Calculations on a HfS2-supported HfSSe layer (Se-Hf-S bottom to top) under the AbC AbC → AbC BcA sliding transition (stacking listed bottom to top, anions in uppercase, layers strained to a common in-plane lattice constant) with HSE06-D3(BJ) on r2SCAN+rVV10 geometries (remark: not checked against measurements) yield a change in electrostatic potential difference across the slab (vacuum above minus vacuum below) of 29.9 mV and a switchable 2D polarization (half the absolute change in out-of-plane dipole moment per unit area) of 0.132 pC/m.
Calculations on a bilayer of BiTeI (Te-Bi-I from the bottom) sliding from AbC AcB to AbC BaC stacking (bottom-up stacking notation, uppercase anions) with HSE06-D3(BJ) on r2SCAN+rVV10 geometries (remark: not checked against measurements) yield a change in electrostatic potential difference across the slab (vacuum above minus vacuum below) of -30.2 mV and a switchable 2D polarization (half the absolute change in out-of-plane dipole moment per unit area) of 0.134 pC/m.
With HSE06-D3(BJ) on r2SCAN+rVV10 geometries, we obtain for a bilayer of H-WSeTe (Se-W-Te from the bottom) sliding from AbA BcB to AbA CaC stacking (sites lettered from the bottom, anions in capitals) (remark: not checked against measurements) a change in electrostatic potential difference across the slab (vacuum above minus vacuum below) of 92.8 mV and a switchable 2D polarization (half the absolute change in out-of-plane dipole moment per unit area) of 0.411 pC/m.
Calculations on a ZrS2-supported HfSSe layer (Se-Hf-S bottom to top) under the AbC AbC → AbC BcA sliding transition (stacking listed bottom to top, anions in uppercase, layers strained to a common in-plane lattice constant) with HSE06-D3(BJ) on r2SCAN+rVV10 geometries (remark: not checked against measurements) yield a change in electrostatic potential difference across the slab (vacuum above minus vacuum below) of 19.3 mV and a switchable 2D polarization (half the absolute change in out-of-plane dipole moment per unit area) of 0.086 pC/m.